Calculated properties

Q: What does HSE06 give for the point defect Ar$_{i}$ in c-BAs (lowest-energy structure on the migration pathway) (remark: not checked against measurements)?
A: The lowest principal value of the elastic dipole (positive if it expands the crystal) (charge 0) is 9.5 eV, the middle principal value of the elastic dipole (positive if it expands the crystal) (charge 0) is 11.0 eV and the highest principal value of the elastic dipole (positive if it expands the crystal) (charge 0) is 49.7 eV.

Task: estimate the HSE06 result for C$_{O}$–C$_{O}$ in ferroelectric orthorhombic HfO$_2$ (charge +1, spin 1/2, on the O site with 4 Hf at a mean 2.18 Å and the O site with 4 Hf at a mean 2.18 Å, about C1 symmetry, nucleus: C with 1 C at 1.31 Å and 4 Hf at 2.26 to 2.86 Å, part of the defect, 1.31 Å from the atom with the most spin) (remark: the electron may be partly the host's own).
Answer: principal ¹³C hyperfine value (smallest in size) -29.1 MHz, principal ¹³C hyperfine value (middle in size) -32.4 MHz, principal ¹³C hyperfine value (largest in size) 37.1 MHz and core-polarization part of the isotropic ¹³C hyperfine coupling -23.1 MHz

Task: estimate the LAK on r2SCAN geometries result for a Zn atom (bonded to 3 O; to 4 O without the defect; 1.43 Å from the defect) at an O vacancy with one H 2.6 Å away (charge -1; as H on metal; the missing O was bonded to 1 Ga and 2 Zn; the metals nearest to the vacant site are Zn at 1.4 Å, Zn at 1.5 Å, Zn at 1.8 Å, Ga at 2.5 Å and Zn at 2.9 Å) in non-crystalline Ga-Zn oxide of metal composition Ga:Zn = 1:5 (remark: such values missed their lab check; a learned potential made the glass; it may ionize in a larger cell; metals trap two of the electrons, and in HSE06 such forms are almost never as stable as charge +1).
Answer: quadrupole coupling C_Q of ⁶⁷Zn -19.9 MHz

Q: What does r2SCAN give for a Ga atom (bonded to 4 O; 2.82 Å from the defect) at an O vacancy (charge +2; the missing O was bonded to 2 In, 1 Ga and 1 Zn; nearest metals Zn at 2.0 Å, Ga at 2.5 Å, In at 2.6 Å, In at 2.7 Å and Ga at 2.8 Å) in amorphous In-Ga-Zn oxide (In:Ga:Zn = 2:1:2) (remark: such values missed their lab check; a learned potential made the glass)?
A: The quadrupole coupling C_Q of ⁷¹Ga is 14.7 MHz and the field-gradient asymmetry η is 0.44.

Task: estimate the harmonic transition-state theory on rev-vdW-DF2 result for the reaction Rh(acac)(cod)* → Rh(cyclo[CCH2CH2CHCHCH2CH2CH])(acac)* + H* on Rh(211) precovered with 7.3 CO per nm² (1.78 nm² cell, acac: acetylacetonate, cod: 1,5-cyclooctadiene) (remark: this method missed its lab check on clean surfaces' barriers; may be too fast, as any rise to the separated fragments isn't counted).
Answer: log10 of the forward rate constant in s⁻¹ (200 °C) 5.4, log10 of the forward rate constant in s⁻¹ (300 °C) 6.6, log10 of the forward rate constant in s⁻¹ (400 °C) 7.5 and log10 of the reaction probability per collision from the gas (300 °C, if the layer doesn't block it) 0.0

Q: What does r2SCAN+rVV10 give for the band of the torsion of CH3 bonded to N (3 modes per cell) at the reacting site after the step Hf(NMe2)4 → Hf(NMe2)3* + NMe2* on bare Al(111) (1.1 nm² cell) (remark: not checked against measurements; the product may have lower forms)?
A: The infrared intensity (per cell, field normal to the surface) is 4.8 km/mol.

Task: estimate the HSE06+D3(BJ) result for a near-interface hydrogen interstitial in a-HfO$_2$/ML-WS$_2$ (0.4 Å on the monolayer WS$_2$ side of interface 2, bonded to 1 oxygen at charge +1 but to 1 hafnium at charge -1) (remark: one site in one model).
Answer: length of the H atom's shortest bond, to S (charge state 0) 1.399 Å, intrinsic atomic orbital (IAO) charge of the H atom (charge state 0) 0.06 e and largest Hirshfeld spin of one atom, on W (charge state 0) 0.51 μB

Task: estimate the r2SCAN result for Bi diffusion via vacancies in hexagonal Ti in P6$_3$/mmc, No. 194 (substituting for Ti, as a complex with a vacant Ti site).
Answer: magnetic moment of Bi (in the lowest state) 0 μB, relaxation volume (in the lowest state) 0.4 Å³ and shortest Bi-Ti distance (in the lowest state) 2.90 Å

Task: estimate the r2SCAN+rVV10 result for the reaction Si-O + HCl → Si-Cl + H-O of one molecule with one Si-O bond in BPSG oxide with atomic ratios B/Si = 3/14 and P/Si = 2/14 (simulation cell Si$_{28}$B$_6$P$_4$O$_{75}$) (one bond selected for low E$_{TS}$, r = 1.62 Å, CN(attacked Si) = 4 O, CN(leaving O) = 2 Si, θ(Si–O–Si) = 137°) (remark: the glass is a bond-switching model).
Answer: zero-point correction to the energy of the molecule beside the bond before it reacts (relative to the free gas and the empty glass) 0.06 eV and zero-point correction to the reaction energy (from the free gas and the empty glass) 0.14 eV

Task: estimate the r2SCAN result for cubic CeO$_2$ in Fm-3m, No. 225 (C1 (fluorite) structure, fully relaxed tensile deformation in the [100] direction) (remark: run without spin, though a magnetic state lies lower at the highest stress; past the first instability in r2SCAN).
Answer: volume change (at 52.5% tensile strain) 45.8 %, volume change (at 55% tensile strain) 48.5 % and volume change (at 57.5% tensile strain) 51.3 %

Task: estimate the rev-vdW-DF2 result for the reaction Cu(hfac)(cod)* + H* → Cu(cod)* + Hhfac* on Al/Cu-terminated θ-CuAl2(101) (Hhfac: hexafluoroacetylacetone (enol), cod: 1,5-cyclooctadiene, hfac: hexafluoroacetylacetonate) (remark: this method puts whole depositions too far uphill).
Answer: reaction energy (each species adsorbed separately) 0.09 eV

Q: What does HSE06 give for a vacancy of B next to interstitial H in BN in F-43m (charge 0, spin 1, about C3v symmetry, nucleus: N with 4 B at 1.56 to 1.58 Å, 2.46 Å from the atom with the most spin, mean of 6 alike)?
A: The net p spin on the atom (in its PAW sphere) is 0.029 electrons.